Calculated properties

At the PBEsol on HSE06 geometries level, Ge$_{Si}$–S$_{O}$ in alpha-quartz SiO$_{2}$ (charge -1, spin 1/2, about C1 symmetry, nucleus: Ge with 3 O at 1.81 to 1.84 Å and 1 S at 2.39 Å, part of the defect and with the most spin) (remark: a lower, rearranged state exists) shows a local spin population from Voronoi analysis of 0.368 electrons. According to r2SCAN ΔSCF on r2SCAN+rVV10 geometries, a surface Hf atom (bonded to 4 F and 4 O; 2.2 Å below the adsorbate-free surface's top heavy atom) beside intact adsorbed W(CO)6 on fluorinated monoclinic HfO$_{2}$($\bar{1}$11) surface (18.3 F/nm²) (surface coverage 0.76 nm⁻²) (remark: its lab check passed, but had no case like this; the surface is metastable, as it has a lower form; a bond of the surface opens; less sure, as electrons probably drifted into a level that the hole pulls down; less sure for a transition metal in a compound) has a ΔBE(Hf 4f7/2) vs. the substrate peak of 0.98 eV and a final-state component of the Hf 4f7/2 CLS (referenced to the substrate line) of 0.33 eV. According to PBEsol ΔSCF on r2SCAN+rVV10 geometries, a surface Ga atom (bonded to 4 O; 0.3 Å below the adsorbate-free surface's top heavy atom) beside intact adsorbed hexafluoroacetylacetone (enol) on clean β-Ga$_{2}$O$_{3}$(010) surface (surface coverage 0.73 nm⁻²) (remark: its lab check passed, but had no case like this; the surface is metastable, as it has a lower form; at best metastable, as a reacted form is lower; a bond of the surface opens) has a ΔBE(Ga 2p3/2) vs. the substrate peak of 0.44 eV. According to r2SCAN+rVV10 on rev-vdW-DF2 geometries, an ordered monolayer of the sulfonic acid C6H6O3S (R-SO3H → RSO3* + H*, R = phenyl, H* on a surface anion) on bare AlN(10$\bar{1}$0) surface (coverage 2.59 molecules nm⁻², 2 per surface cell) (remark: not checked against measurements) has a grafting energy per molecule from the vapour onto the ungrafted surface (favourable when negative) of -5.47 eV. According to rev-vdW-DF2//r2SCAN+rVV10, the reaction CH3* + H* → CH4(g) (recombinative desorption) at two bonded surface atoms (Ga-CH3 and N-H) on otherwise clean GaN(10$\bar{1}$0) with one Sc atom in the nearest like top site that isn't bonded to the site (1.32 nm² slab cell) (remark: not checked against measurements) has an E$_{rxn}$ to fully separated products of 1.51 eV, a reaction energy, final state = products on the surface before desorption of 1.09 eV and a product desorption energy of 0.42 eV. According to r2SCAN, In$_{Cd}$–P$_{Te}$ in zinc-blende CdTe (charge 0, atom: P with 1 In at 2.51 Å and 3 Cd at 2.55 Å, part of the defect) has a P Bader charge q (ground state) of -0.80 e. According to r2SCAN on r2SCAN+rVV10 geometries, the 2H polytype of WSe$_{2}$ (P63/mmc) with vanadium replacing 12.5% of the tungsten (2.0×10²¹ dopant atoms per cm³) (neutral dopants periodically arranged in the layered bulk, cell fixed to the undoped r2SCAN+rVV10 one, spin-orbit interaction omitted) (remark: not checked against measurements) has a rigid-band Fermi energy measured downward from the valence band edge of the dopant-free host at matched hole density of 0.456 eV and a rigid-band density of states at the Fermi level of the undoped host at the same hole concentration of 1.2e+22 per eV per cm³. According to HSE06 ΔSCF on r2SCAN+rVV10 geometries, an N atom (in C8H24N4Ta; bonded to 2 C and Ta; N-C 1.45 Å, N-Ta 2.00 Å; one of 2 alike) of reacted Ta(NMe2)5 (split into C8H24FN4Ta (with F from the slab, with no bond to the surface) and C2H6N (on Si)) on Si(100)-(2×1), with one F on each dimer atom (coverage 0.85 per nm²) (remark: its lab check passed, but had no case like this; other products may be lower) has a N 1s core-level binding energy (CLBE, from the surface's pre-adsorption vacuum level, aligned to one measured peak) of 403.74 eV. At the TASK on r2SCAN geometries level, GaN (P63mc) with Bi on 6.25% of the N sites (2.7×10²¹ cm⁻³) (periodic array of neutral dopants, at the undoped r2SCAN lattice, no spin-orbit coupling) (remark: not checked against measurements) shows a doping-induced shift of the lowest VBM-derived level of -0.702 eV, a spectral weight of the lowest sublevel of the split valence band edge of 9 %, an energy shift upon doping of the second-lowest component of the split valence band maximum of -0.198 eV, a share of the valence-band-edge spectral weight in the second-lowest split level of 63 %, a doping-induced shift of the third-lowest split valence band edge level of 2.662 eV and a percentage spectral weight of the third-lowest split VBM level of 15 %. At the LDA level, single layer Sn$_{2}$STe of SnS type (upper: Sn and S, lower: Sn and Te) (with the polar displacement along the diagonal, on its own relaxed lattice) (remark: not checked against measurements; the gap closes away from the polar form, so it's sensitive to the k-mesh) shows an energy relative to the polar phase of 18.67 meV per 4-atom cell. According to PBEsol, interstitial Be in cubic Y2O3 [Ia-3] (in the lowest form on its migration path) (remark: a rival form or path lies close; not checked against measurements) has an algebraically smallest eigenvalue of P$_{ij}$, the elastic dipole tensor, in the +2 charge state with E$_{F}$ at the valence-band edge (positive if the crystal expands) of 4.3 eV, a second-largest principal value of the elastic dipole tensor P$_{ij}$ at q = +2 with the Fermi level at the valence band edge (positive sign for expansion) of 7.4 eV and a highest elastic dipole principal value for the defect with charge +2, Fermi level at the top of the valence band (expansion positive) of 9.1 eV. At the PBEsol on HSE06 geometries level, Pb on Zn's site in wurtzite ZnO [P63mc] (charge +1, spin 1/2, about C3v symmetry, nucleus: Zn with 4 O at 1.97 to 1.98 Å, 5.24 Å from the atom with the most spin) shows a C$_{Q}$(⁶⁷Zn) of 1.84 MHz and a local spin population from Voronoi analysis of 0.001 electrons. According to LAK on r2SCAN geometries, a Ga atom (bonded to 5 O at 1.85 to 1.97 Å) in amorphous In-Ga-Zn oxide (In:Ga:Zn = 1:4:1) (defect-free, quenched sample 8) (remark: such values missed their lab check; a learned potential made the glass) has a ⁷¹Ga quadrupolar coupling constant C_Q of 19.8 MHz. According to r2SCAN, F$_{O}$–Y$_{Al}$ in alpha-Al$_{2}$O$_{3}$ [R$\bar{3}$c] (charge-state-specific ground-state geometry) (remark: not checked against measurements) has a defect relaxation volume in charge state -1 at E$_{F}$ = E$_{VBM}$ of 18.6 Å3, a relaxation volume of the defect with charge -1, electron chemical potential at the CBM of 10.7 Å3, a sensitivity of the defect formation energy to biaxial tensile strain in the (001) plane, charge state -1, electron chemical potential at the VBM of -726 meV/%, a strain sensitivity of the defect formation energy under [100] uniaxial tensile stress, signed minimum over orientations (q = -1, Fermi level at VBM) of -296 meV/% and a maximum strain derivative of the defect formation energy over orientations, uniaxial tension along [100], charge state -1, Fermi level at the VBM of -190 meV/%. At the RPBE ΔSCF on r2SCAN+rVV10 geometries level, a surface N atom (bonded to 3 Ti, and to B of the adsorbate; 0.1 Å above the adsorbate-free surface's top heavy atom) beside the adsorbed product of the step N-H* + BCl3 → N-BCl2* + HCl on TiN(111) with a complete NH monolayer at the would-be N positions (surface coverage 1.08 nm⁻²) (remark: its lab check passed, but had no case like this; an idealized termination; the product may have lower forms) shows a N 1s binding energy (referenced to the Fermi level, calibrated to one measured line) of 396.73 eV and a ΔBE(N 1s) vs. the substrate peak of -0.49 eV. At the r2SCAN level, an In atom (neighbours O at 2.08, 2.10, 2.18, 2.25, 2.30 and 2.55 Å; nearest metal Ga at 3.11 Å; 2.35 Å from the defect) at an O vacancy with one H 2.4 Å away (charge 0; as H on metal; the missing O was bonded to 1 In and 2 Ga; the metals nearest to the vacant site are In at 1.8 Å, In at 2.4 Å, Ga at 2.6 Å, Zn at 3.0 Å and Ga at 3.5 Å) in amorphous indium gallium zinc oxide with an atomic ratio of In:Ga:Zn = 2:1:1 (remark: not checked against measurements; a learned potential made the glass; this method's Ga and In couplings were 30 to 70% too small in two measured radicals; the isotropic part lacks core polarization; this form is never the stable one in HSE06) shows an isotropic hyperfine parameter a for In-115 of 5.0 MHz, a ¹¹⁵In HFCC (smallest-magnitude principal component) of -2.8 MHz, an intermediate-magnitude principal value of the ¹¹⁵In hyperfine tensor of -4.0 MHz and a principal value of A(¹¹⁵In) with the largest magnitude of 21.8 MHz. At the ωB97M-V without VV10//ωB97X-D3(BJ) level, gaseous PtF(acac) (name: (acetylacetonato)fluoroplatinum) shows a μ$_{tot}$ of 6.60 D. At the HSE06 level, the point defect W$_{In}$ in InGaZnO$_{4}$ [P2/m] (Ga and Zn ordered in rows, charge +2, spin 1/2, on the In site with 6 O at a mean 2.19 Å, about Ci symmetry, nucleus: W with 6 O at 1.92 to 2.04 Å, part of the defect and with the most spin) (remark: transition-metal guests' couplings missed their lab check; sensitive to the k-mesh; much of the isotropic part may be the PAW potential's error; the PAW potential made test molecules' isotropic parts too large; the orbital term is left out, and may be large; the isotropic part lacks core polarization; in a test radical the isotropic part was over 25% off the all-electron value) shows a tungsten-183 principal hyperfine parameter of least magnitude of -53.0 MHz, a ¹⁸³W hyperfine tensor principal value of intermediate magnitude of -68.9 MHz and a largest-magnitude ¹⁸³W HFC principal component of -160 MHz. According to PBE0-D3(BJ)/SMD//B3LYP-D4, Si-O bond breaking by HF(aq) in SiO$_{2}$ modeled as a SiF$_{3}$-OSiH$_{3}$ cluster (1 M etchant, 4 more waters treated explicitly, associative channel) (remark: this method missed its lab check; no saddle was found, so a constrained structure stands in for it) has a Gibbs energy of activation for TS1 measured from the separated reactants (Si-F formation and H transfer, 25 °C) of 28.4 kJ/mol. At the level of a mean-field microkinetic model on r2SCAN+rVV10//rev-vdW-DF2 (worse than guessing on published processes), the thermal ALD process for Mo$_{5}$Si$_{3}$ with MoCl$_{4}$ as the first precursor and SiH$_{2}$I$_{2}$ as the second reactant on Si-terminated Mo$_{5}$Si$_{3}$(110) (doses: 10 Pa for 2 s then 100 Pa for 10 s, with 5 s purges) (remark: this model missed its lab check; some by-products' volatility is assumed; no growth of Mo5Si3; that may be false, as this functional puts deposition too far uphill) shows a net number of Mo atoms deposited per unit area per cycle at 100 °C of 0.00 atoms/nm², a net number of Si atoms deposited per unit area per cycle at 100 °C of 0.00 atoms/nm², a net number of Mo atoms deposited per unit area per cycle at 200 °C of 0.00 atoms/nm², a net number of Si atoms deposited per unit area per cycle at 200 °C of 0.00 atoms/nm², a net number of Mo atoms deposited per unit area per cycle at 300 °C of 0.035 atoms/nm² and a net number of Si atoms deposited per unit area per cycle at 300 °C of 0.071 atoms/nm². According to rev-vdW-DF2, the reaction Ir(MeCp)(cod)* → Ir(cod)* + (MeCp)* on Ir(111) precovered with 3.7 NH per nm² (1.61 nm² cell, cod: 1,5-cyclooctadiene) (remark: this method missed its lab check on clean surfaces' barriers; the layer has a lower arrangement that the search missed; the barrier may be too high, as the path starts above the reactants' lowest state; the search may have missed a lower arrangement of the layer; the saddle is mainly another motion than the bond's breaking; it binds differently on the clean surface; the clean surface's value is doubtful) has a change in apparent activation energy relative to the clean surface, both measured from the gas phase of 0.84 eV. At the r2SCAN on r2SCAN+rVV10 geometries level, an O atom (bonded to C, and to Ta of the surface) of intact adsorbed EtCOOH on bare cubic TaN(100), distorted (coverage 0.65 per nm²) (remark: the thin slab distorts; the surface is metastable, as it has a lower form; at best metastable, as a reacted form is lower) shows a ground-state QTAIM charge of O of -1.23 e, a final-state partial charge on O from Bader analysis, including the charge of the core hole of -0.73 e and an adsorbate's uptake of Bader electrons in response to core ionisation (overstates the charge transfer) of 0.52. At the ωB97M-V/SMD//B3LYP-D4 level, the transition state in the aqueous oxidation of the Ge-H bond of Ge(SiH3)3-H (a cluster model of SiGe) by H2O2 with HCl (3 further explicit waters, etchant at 1 mol/L, its parts already together, one-step oxidation; at this point: Ge-O forms, H-O forms, Ge-H breaks, O-O breaks and H transfer) shows a WBI of the Ge–H bond to the leaving group of 0.72, a q$_{IAO}$(central Ge) of -0.08 e, an IAO charge on the leaving H of 0.01 e and a Ge-O WBO (bond being formed) of 0.10. According to TASK on r2SCAN geometries, P-4m2 InAlP$_{2}$ doped with 1.4×10²¹ cm⁻³ Be (12.5% of the In sites) (atomically ordered alloy, neutral dopants on a regular lattice, r2SCAN cell of the dopant-free crystal, SOC off) (remark: the same calculation in HSE06 missed its lab check; the band edge that is followed isn't the host's outermost in this method) has a computed Δ(E$_{C}$ − E$_{V}$) on doping for the host-like band edges of 0.018 eV. According to transition-state theory on RPBE with r2SCAN+rVV10's prefactor, a single Nb adatom at a close-packed step of Ag(100) (remark: the same calculation in r2SCAN+rVV10 missed its lab check on barriers; the adatom is metastable, as it's lower once it enters or rearranges the surface) has a step-down hop rate per path at 25 °C of 0.00076 s⁻¹, a step-down hop rate per path at 100 °C of 1.1 s⁻¹, a step-down hop rate per path at 250 °C of 4100 s⁻¹ and a step-down hop rate per path at 400 °C of 400000 s⁻¹. At the RPBE on r2SCAN geometries level, dissolved Sb in RhAl [Pm$\bar{3}$m] (rich limits from the elemental reference phases or the onset of spontaneous vacancy formation, neglecting secondary compound phases) (remark: the same calculation in r2SCAN missed its lab check; may not be converged with the cell's size; this route is in doubt) shows an activation energy for Rh-vacancy-mediated diffusion at equilibrium under Rh-rich conditions, referenced to the most stable site of 7.94 eV and an equilibrium activation energy Q for diffusion via Rh vacancies in the Al-rich limit, measured from its lowest-energy site of 3.18 eV. According to rev-vdW-DF2 with spin-orbit coupling, a bilayer of PtSSe (Se-Pt-S from the bottom) on HfS2 in AbC BaC stacking (sites lettered from the bottom, anions in capitals, strained to a common lattice) (remark: not checked against measurements) has a VBM energy at 0.41 of the way from Γ to K, with the vacuum level above the slab set to zero of -6.432 eV, a fraction of the VBM state localized on layer 1 from the bottom of 1 %, a fraction of the VBM state localized on layer 2 from the bottom of 99 %, a conduction band minimum at M relative to the top vacuum level of -6.158 eV, a projected weight of the lowest-energy conduction band state on layer 1 from the bottom of 99 % and a projected weight of the lowest-energy conduction band state on layer 2 from the bottom of 1 %. According to r2SCAN+rVV10//rev-vdW-DF2, HCOOH* → HCOO* + H* on acac-precovered Ru(10$\bar{1}$5) (1.8 acac/nm²) (1.69 nm² cell, acac: acetylacetonate) (remark: the same calculation in rev-vdW-DF2 missed its lab check on clean surfaces' barriers; the barrier may be far too high, as the path may not begin at the reactant's lowest pose) has an activation energy from the adsorbed reactant of 0.52 eV and a reverse barrier referenced to the products adsorbed separately of 1.73 eV. At the rev-vdW-DF2 on r2SCAN+rVV10 geometries level, one rhenium atom on free-standing monolayer 1H-MoSe$_{2}$ with a vacancy of one molybdenum and all its six selenium neighbours (remark: the same calculation in r2SCAN+rVV10 missed its lab check; includes a lasting relaxation of the sheet; the empty opening is metastable) shows a saddle-point energy for passing through, measured from the free-atom limit of -7.07 eV and an energy at the through-sheet saddle point with respect to an adatom on the defect-free sheet of -5.66 eV. At the PBEsol level, Sc,V-codoped polar orthorhombic HfO$_{2}$ (Pca2₁) with 6.25% Sc and 6.25% V on the cation sites (no applied stress, Hf$_{28}$Sc$_{2}$V$_{2}$O$_{64}$ quasirandom supercell (one configuration), homogeneous reversal via polar-spacer layer interchange) (remark: not checked against measurements; another path to the same state is lower) shows a ferroelectric switching barrier of 49.1 meV per formula unit. According to optB88-vdW on rev-vdW-DF2 geometries, an ordered monolayer of the phosphonic acid C12H11O3P (R-PO(OH)2 → RPO3H* + ½ H2, R = biphenyl-4-yl) on bare (111)-oriented gold surface (coverage 3.92 molecules nm⁻², 2 per surface cell) (remark: not checked against measurements; without the herringbone reconstruction) has a grafting energy per molecule from the vapour onto the ungrafted surface (favourable when negative) of -1.37 eV. According to HSE06 on r2SCAN geometries, the recoil ejection of Cl from the surface of initially bare Ge(100), with buckled dimers (p(2×2)), then modified (added Cl: 12.5 per nm²) (kick along the outward normal to the Cl atom, which has 1 Cl-Ge bond to the surface and is outermost, 1.28 nm² cell at 0 K) (remark: the same calculation in r2SCAN missed its lab check on differences between elements' cohesive energies) has an unrelaxed removal energy of neutral Cl (all atoms fixed) of 3.54 eV.